DFT results

## Y2In9Sn in P4/mmm
r2SCAN meta-GGA results
closest Y–In contact distance: 3.24 Å
shortest In–In bond length: 3.27 Å
closest In–Sn contact distance: 3.28 Å

## AmFe4Cu3O12 in Im-3, no. 204
r2SCAN+U results
closest Cu–O contact distance: 1.88 Å
closest Fe–O contact distance: 2.00 Å
closest Am–O contact distance: 2.58 Å

## AgBa2Sb in Amm2, no. 38
r2SCAN+rVV10 results
closest Ag–Sb contact distance: 3.10 Å
closest Ba–Ag contact distance: 3.52 Å
closest Ba–Sb contact distance: 3.52 Å

## Ir2Mo in Pnma, no. 62
r2SCAN meta-GGA results
closest Mo–Ir contact distance: 2.69 Å